Calculated properties

Pb2CdS2Se (C2, monoclinic) / DFT-LDA (remark: doubtful: it includes the strain energy of another functional's geometry) / configurational energy (Imm2 ordering taken as zero): 0.424 meV/atom
Cd3S2Te (Cm, monoclinic), Cm order / MACE-MPA-0+D3(BJ) (machine-learned potential) / configurational energy (Imm2 ordering taken as zero): 0.000 meV/atom
Na3BrI2 (Cm, monoclinic), P1 order / DFT (PBEsol) / configurational energy (Imm2 ordering taken as zero): 1.675 meV/atom
Ti4MoGeSi2 (Cmmm, orthorhombic) / HISS (remark: doubtful: it includes the strain energy of another functional's geometry) / configurational energy (Imm2 ordering taken as zero): -80.47 meV/atom
CsBH2F2 (P-4m2, tetragonal), Pmm2 order with 0% unlike pairs / SevenNet-l3i5 (machine-learned potential) / configurational energy (Imm2 ordering taken as zero): -6.534 meV/atom
Sn3SSeTe (C2, monoclinic), C2 order with 71% unlike pairs / r2SCAN+rVV10 (remark: doubtful: it includes the strain energy of another functional's geometry) / configurational energy (Imm2 ordering taken as zero): -4.111 meV/atom
CaMg5ZnCu (C2/m, monoclinic) / HSE06 hybrid DFT (remark: doubtful: it includes the strain energy of another functional's geometry) / configurational energy (Imm2 ordering taken as zero): 1.153 meV/atom
ordered WS0.5Se1.5 (P3m1, trigonal) / r2SCAN-L (remark: doubtful: it includes the strain energy of another functional's geometry) / configurational energy (Imm2 ordering taken as zero): 4.603 meV/atom
SrMg2Ti2O7 (P1, triclinic) / r2SCAN meta-GGA / configurational energy (Imm2 ordering taken as zero): 33.13 meV/atom
CsRbNa2SeS (Amm2, orthorhombic) / SCAN+rVV10 (remark: doubtful: it includes the strain energy of another functional's geometry) / configurational energy (Imm2 ordering taken as zero): -1.170 meV/atom
In2AsPS6 (Pmmn, orthorhombic) / r2SCAN meta-GGA / configurational energy (Imm2 ordering taken as zero): -0.588 meV/atom
Hg3S2Te (Cm, monoclinic) / Stillinger-Weber (force field) / configurational energy (Imm2 ordering taken as zero): 0.000 meV/atom
SbAs (Pmma, orthorhombic), Pmma order with 33% unlike pairs / rev-vdW-DF2 / configurational energy (Imm2 ordering taken as zero): 73.06 meV/atom
SnSc2Se2Te2 (C2, monoclinic), C2 order / revTPSS (remark: doubtful: it includes the strain energy of another functional's geometry) / configurational energy (Imm2 ordering taken as zero): -8.009 meV/atom
Hf2TiVO8 (Pmmm, orthorhombic) / SOGGA (remark: doubtful: it includes the strain energy of another functional's geometry) / configurational energy (Imm2 ordering taken as zero): 14.10 meV/atom
Al5P2AsSb2 (P1) / Hartree-Fock (remark: doubtful: it includes the strain energy of another functional's geometry) / configurational energy (Imm2 ordering taken as zero): -9.887 meV/atom
LaCoNiGa5 (C2/c, monoclinic) / r2SCAN+rVV10 (remark: doubtful: it includes the strain energy of another functional's geometry) / configurational energy (Imm2 ordering taken as zero): -1.099 meV/atom
ordered W0.75Mo0.25N (Fmm2, orthorhombic) / BLYP (remark: doubtful: it includes the strain energy of another functional's geometry) / configurational energy (Imm2 ordering taken as zero): 1.544 meV/atom
SrPbHf2O6 (Pmma, orthorhombic), Pmma order with 33% unlike pairs / DFT-LDA (remark: doubtful: it includes the strain energy of another functional's geometry) / configurational energy (Imm2 ordering taken as zero): -0.550 meV/atom
InAl2Ga2Sb5 (Cc) / HSE06 hybrid DFT / configurational energy (Imm2 ordering taken as zero): -0.901 meV/atom
NbVN2 (Pmm2) / MS2 (remark: doubtful: it includes the strain energy of another functional's geometry) / configurational energy (Imm2 ordering taken as zero): 16.31 meV/atom
Ta2InSe2S2 (Cc, monoclinic), Cc order with 57% unlike pairs / PET-OMat-S (machine-learned potential) / configurational energy (Imm2 ordering taken as zero): 5.722 meV/atom
MgCd2Zn2O5 (P1, triclinic), P1 order / HSE06 hybrid DFT / configurational energy (Imm2 ordering taken as zero): 4.191 meV/atom
Li2SnTe3 (Cm, monoclinic), Cm order / DFT (PBEsol) / configurational energy (Imm2 ordering taken as zero): 56.46 meV/atom
Al5N3PAs (C222, orthorhombic) / M06-SX (remark: doubtful: it includes the strain energy of another functional's geometry) / configurational energy (Imm2 ordering taken as zero): -0.854 meV/atom
RbKMg2BiSb (Aem2) / r2SCAN meta-GGA (remark: doubtful: it includes the strain energy of another functional's geometry) / configurational energy (Imm2 ordering taken as zero): -0.151 meV/atom
Cu2GeS3 (Cm, monoclinic), Cm order / MS0 (remark: doubtful: it includes the strain energy of another functional's geometry) / configurational energy (Imm2 ordering taken as zero): 90.08 meV/atom
Li2GeTe3 (P1) / HSE12 (remark: doubtful: it includes the strain energy of another functional's geometry) / configurational energy (Imm2 ordering taken as zero): 48.33 meV/atom
CsTlTcFCl5 (P4mm, tetragonal) / SCAN+rVV10 (remark: doubtful: it includes the strain energy of another functional's geometry) / configurational energy (Imm2 ordering taken as zero): -11.61 meV/atom